First-principles data

gas-phase dissociative electron attachment e⁻ + Ge(OEt) → Ge + OEt⁻
functional: PBE0-D3(BJ)//ωB97X-D3(BJ)
remark: not checked against measurements; an atom's spin-orbit lowering may be too small
thermochemical threshold energy at 0 K: 2.07 eV